DFT results

Q: What does HSE06 give for lead at the germanium position (site 3 of 3) in AlGe4Pt3Y2 [P-4m2] (1 in 16)?
A: The density of states within about 0.4 eV of the Fermi energy is 0.222 states/eV per atom.

Task: estimate the r2SCAN+rVV10 result for a neutral O vacancy (next to 1 Ti) in tetragonal BaTiO3 [P4mm] (30-atom cell).
Answer: calculated largest eigenvalue gap in the neighborhood of the Fermi level 2.267 eV and calculated HOMO-LUMO energy gap ΔE_HL 0.000 eV
Measurements on undoped BaTiO3 (perovskite, P4mm) find a band gap of 3.3 eV (approximate).

Q: What does BLYP give for La2Ag2O5 [C2/m]?
A: The density of states within about 0.4 eV of the Fermi energy is 0.225 states/eV per atom.

Task: estimate the HISS result for the (11-20) surface of Al4PAs3 [P3m1] (7.9 Å film) (remark: doubtful: it includes the strain energy of another functional's geometry).
Answer: surface energy per unit area 0.8 J/m²

Task: estimate the r2SCAN+rVV10 result for a two-dimensional crystal of GeSeTe [Pmm2] (2 layers) (remark: doubtful).
Answer: E_vac − E_F 4.7 eV

Q: What does r2SCAN give for Co4Ta5W [P4/mmm]?
A: The length of lattice vector a is 3.179 angstrom, the c lattice constant is 14.45 angstrom, the ρ_calc is 15.06 g/cm3, the nearest-neighbor distance averaged over all atoms is 2.661 angstrom and the average distance between W and its 14 nearest neighbours is 2.918 angstrom.

Task: estimate the optB88-vdW result for iridium at the silicon position (site 2 of 2) in orthorhombic iron disilicide (1 in 16).
Answer: total magnetic moment per cell 0.980 μ_B and maximum local spin moment 0.457 μ_B

Q: What does r2SCAN give for the (0 1 0) face of AuCs2O4Pd [Amm2] (5.2 Å film)?
A: The surface energy per unit area is 0.1 J/m².

Task: estimate the PBEsol result for RhScSi3 [Cmmm].
Answer: Debye temperature from elastic constants 440.3 K

Q: What does HSE06 give for the (1 0 0) face of AuIrTi [C2/m] (13.1 Å film)?
A: The E_vac − E_F is 4.7 eV.

Task: estimate the r2SCAN result for the (1 0 1) face of B2BaRh2 [I4/mmm] (3.7 Å film).
Answer: surface energy per unit area 1.4 J/m²

Task: estimate the PBEsol result for the (11-20) face of GaIn4Se2Te3 [R-3m] (8.4 Å film).
Answer: calculated bandgap 0.0 eV

Q: What does r2SCAN give for GaInPd2 [P4/mmm]?
A: The calculated bandgap is 0.0 eV.

Q: What does BEEF-vdW give for Ag3Co2Cu [P3m1]?
A: The density of states within about 0.2 eV of the Fermi energy is 0.717 states/eV per atom, the spin polarization near the Fermi level is -59.30 % and the maximum local spin moment is 1.764 μ_B.

Task: estimate the PET-MAD-S 1.6 (machine-learned potential) result for the (11-20) face of LaRu [P63/mmc] (7.3 Å film).
Answer: surface energy per unit area 1.1 J/m²

Task: estimate the r2SCAN result for P substituting for Se (site 1 of 4) in YSeF [P21/m] (12.5% P) (remark: doubtful: the moment doesn't fit the electron count, so bands are partly filled on this k-mesh).
Answer: total magnetic moment per cell 0.600 μ_B and maximum local spin moment 0.347 μ_B